| compound | case | method | remark | result |
|---|---|---|---|---|
| bare CoSi2(111) slab with a Si-Co-Si top trilayer | MoCl5 adsorbed on a full inhibitor layer of aniline (bound by aniline → C6H6N* + H*; 3.6 per nm²), 1.10 nm² periodic slab model | r2SCAN+rVV10 | the adsorbed precursor is ionized, so this holds only at about one per cell | closest Cl···H contact, Cl of the molecule to H of an inhibitor 2.79 Å; vertical position of the precursor's Mo atom relative to the topmost non-hydrogen atom of the unperturbed layer, positive above 1.7 Å; sum of the Bader net atomic charges over the adsorbed molecule -0.56 e |
| amorphous MoO3 with 4.1 × 10¹⁴ OH/cm² (model of Mo native oxide) | reaction O-[C4H12NSi]* + HfCl4 → O-HfCl3* + [C4H12NSi]Cl at a full inhibitor layer of bis(dimethylamino)dimethylsilane (bound by SiMe2(NMe2)2 + H* → SiC4H12N* + C2H7N; 2.0 per nm²), 1.46 nm² slab cell, gas phase at 10 Pa | transition-state theory on optB88-vdW//r2SCAN+rVV10 | not checked against measurements; an unconfirmed saddle; one patch of a glass that a learned potential made; with estimated vibrations | lg(k/s⁻¹) for the reaction starting from the adsorbed state, 250 °C 2.3 |
| Ru(0001) (clean surface) | reaction [C8H17O3P]H* + HfCp(NMe2)3 → [C8H17O3P]Hf(C5H5)(NMe2)2* + HNMe2 (HfCp(NMe2)3 = (cyclopentadienyl)tris(dimethylamido)hafnium) at a full inhibitor layer of octylphosphonic acid (bound by OctPO3H2 → PC8H18O3* + ½ H2; 5.7 per nm²), less one molecule per cell,, 1.57 nm² slab cell, gas phase at 10 Pa | transition-state theory on optB88-vdW//r2SCAN+rVV10 | not checked against measurements; from a constrained structure, not a true saddle; the reference layer relaxed to a lower form; with estimated vibrations | activation energy of the reaction from the adsorbed state, from the local Arrhenius slope at 250 °C 6.98 eV; lg(k/s⁻¹) for the reaction starting from the adsorbed state, 250 °C -58.9; log10 γ (γ = reaction probability per collision) at 250 °C -69.4 |
| Si(110), with one H on each top Si atom | methoxo(methyl)bis(methylcyclopentadienyl)hafnium adsorbed, 1.25 nm² cell, gas at 10 Pa | transition-state theory on HSE06-D3(BJ)//r2SCAN+rVV10 | not checked against measurements | log10 of the equilibrium fractional coverage by the intact molecule at 250 °C, ignoring reactions -8.1 |
| bare WC(0001) with W termination | tricarbonyl(trimethylenemethane)ruthenium adsorbed, 0.88 nm² periodic slab model | r2SCAN+rVV10 | not checked against measurements; the adsorbed molecule has a nearly broken bond | molecular adsorption energy (negative if bound) -6.31 eV |
| amorphous SiO2 with 4.1 OH per nm² | bis(hexafluoroacetylacetonato)copper adsorbed on a full inhibitor layer of (dimethylamino)trimethylsilane (bound by SiMe3(NMe2) + H* → SiC3H9* + C2H7N; 2.8 per nm²), less one molecule per cell,, 1.45 nm² cell, gas at 10 Pa | transition-state theory on ωB97M-V//r2SCAN+rVV10 | not checked against measurements; one patch of a glass that a learned potential made; the slab has a lower form; with estimated vibrations | log10 of the equilibrium fractional coverage by the intact molecule at 250 °C, ignoring reactions -5.7 |
| Si0.5Ge0.5(100) whose mixed Si-Ge dimers bear OH on Si and H on Ge, on alternating sides of the row | reaction MoF6 → MoF6* (in which the surface's Si-Ge bond parts), 1.22 nm² slab cell, gas phase at 10 Pa | transition-state theory on HSE06-D3(BJ)//r2SCAN+rVV10 | r2SCAN+rVV10 missed its lab check on sticking probabilities; a spin crossing wasn't calculated; its electronic state is in doubt; one random arrangement of the alloy; the path was followed in a higher electronic state; with estimated vibrations | log10 γ (γ = reaction probability per collision) at 250 °C 0.0 |
| amorphous HfO2 with 6.7 OH per nm² | reaction O-H* + LaCp3 → O-La(C5H5)2* + CpH (LaCp3 = tris(cyclopentadienyl)lanthanum) at a full inhibitor layer of (dimethylamino)trimethylsilane (bound by SiMe3(NMe2) + H* → SiC3H9* + C2H7N; 2.5 per nm²), 1.19 nm² cell, gas at 10 Pa | transition-state theory on r2SCAN+rVV10 | not checked against measurements; one patch of a glass that a learned potential made; with estimated vibrations | log10 of the site-normalised net rate (s⁻¹) at 150 °C, parallel reactions not considered -13.7; log10 of the site-normalised net rate (s⁻¹) at 250 °C, parallel reactions not considered -11.5; log10 of the site-normalised net rate (s⁻¹) at 350 °C, parallel reactions not considered -10.0 |
| TiN (100), bare | reaction Ru(tmm)(CO)3 → Ru(tmm)(CO)2* + CO* (Ru(tmm)(CO)3 = tricarbonyl(trimethylenemethane)ruthenium) at a full inhibitor layer of octylphosphonic acid (bound by OctPO3H2 → PC8H18O3* + ½ H2; 5.0 per nm²), less one molecule per cell,, 1.78 nm² slab cell, gas phase at 10 Pa | transition-state theory on optB88-vdW//r2SCAN+rVV10 | not checked against measurements; from a constrained structure, not a true saddle; with estimated vibrations | log10 γ (γ = reaction probability per collision) at 250 °C -34.2 |
| bare W(110) | triethylaluminium adsorbed on a full inhibitor layer of butanethiol (bound by BuSH → C4H9S* + ½ H2; 6.1 per nm²), 1.48 nm² cell, gas at 10 Pa | transition-state theory on rev-vdW-DF2//r2SCAN+rVV10 | not checked against measurements; with estimated vibrations | log10 of the equilibrium fractional coverage by the intact molecule at 250 °C, ignoring reactions -9.8 |
| Cu(111) (clean surface) | reaction SiH2(NEt2)2 → C8H21N2Si* + H* (by C-H scission; SiH2(NEt2)2 = bis(diethylamino)silane) at a full inhibitor layer of butanethiol (bound by BuSH → C4H9S* + ½ H2; 6.1 per nm²), 1.48 nm² periodic slab model | r2SCAN+rVV10 | not checked against measurements; a surface atom is drawn up, over an unknown barrier; from a constrained structure, not a true saddle | apparent activation energy relative to the separated reactants 3.13 eV; energy barrier with respect to the adsorbed state 3.59 eV; ΔETS, inhibited minus uninhibited surface, each at its best site 3.89 eV |
| amorphous Si3N4 with 4.3 NH2 and 4.3 NH per nm², carrying the product of N-H* + Ru(cymene)(chd) → N-Ru(cymene)(chd·H)* | reaction Ru(cymene)(chd·H)* + H2 → RuH(cymene)(chd·H)* + H* (with that H on an atom that held the fragment), 1.16 nm² slab cell, gas phase at 10 Pa | transition-state theory on optB88-vdW//r2SCAN+rVV10 | not checked against measurements; a lower path may exist; its edge-sharing tetrahedra may be unusually reactive; one patch of a glass that a learned potential made; the reference surface relaxed to a lower form; the slab has a lower form; the surface rearranged as it relaxed; with estimated vibrations | lg(k/s⁻¹) for the reaction starting from the adsorbed state, 250 °C 0.4 |
| Ru(0001) surface covered by disordered RuO2 with 3.8 OH/nm² (Ru native-oxide model) | tetrakis(dimethylamido)hafnium adsorbed on a full inhibitor layer of acetylacetone (enol) (bound by Hacac + OH* → C5H7O2* + H2O; 2.5 per nm²), less one molecule per cell,, 1.57 nm² periodic slab model | transition-state theory on r2SCAN+rVV10 | not checked against measurements; one patch of a glass that a learned potential made; with estimated vibrations | Arrhenius activation energy of molecular desorption at 250 °C 1.40 eV; log10 of the pre-exponential for desorption of the adsorbed molecule without reaction, in s⁻¹, at 250 °C 19.1; log10 of the molecular desorption rate constant in s⁻¹ at 150 °C 2.4; log10 of the molecular desorption rate constant in s⁻¹ at 250 °C 5.6; log10 of the molecular desorption rate constant in s⁻¹ at 350 °C 7.8 |
| amorphous WO3 with 4.1 OH per nm² (a model of tungsten's native oxide), carrying the product of Mo(PhEt)2 → Mo(PhEt)* + PhEt | H2 adsorbed, 1.46 nm² periodic slab model | HSE06-D3(BJ)//r2SCAN+rVV10 | not checked against measurements; one patch of a glass that a learned potential made; the precursor's own reaction is doubtful | molecular adsorption energy (negative if bound) -0.13 eV |
| OH-terminated wz-CoO(0001), 5.7 bridge-bonded OH per nm², a model for cobalt's native oxide | reaction Ru(tmm)(CO)3 → Ru(tmm)(CO)2* + CO (Ru(tmm)(CO)3 = tricarbonyl(trimethylenemethane)ruthenium) at a full inhibitor layer of aniline (bound by aniline + OH* → C6H6N* + H2O; 3.6 per nm²), 1.40 nm² slab cell, gas phase at 10 Pa | transition-state theory on rev-vdW-DF2//r2SCAN+rVV10 | not checked against measurements; from a constrained structure, not a true saddle; this method nearly closes the oxide's gap; with estimated vibrations | log10 of the site-normalised net rate (s⁻¹) at 150 °C, parallel reactions not considered -24.0; log10 of the site-normalised net rate (s⁻¹) at 250 °C, parallel reactions not considered -19.5; log10 of the site-normalised net rate (s⁻¹) at 350 °C, parallel reactions not considered -16.4 |
| Ir(111) (clean surface) | reaction Hf(NMe2)4 → C8H23HfN4* + H* (by C-H scission; Hf(NMe2)4 = tetrakis(dimethylamido)hafnium), 1.02 nm² periodic slab model | r2SCAN+rVV10 | crowded by its periodic images | Bader net atomic charge of the reacting Ir at the saddle point 0.01 e; Bader net atomic charge of the reacting C at the saddle point 0.26 e; Bader net atomic charge of the reacting H at the saddle point 0.04 e |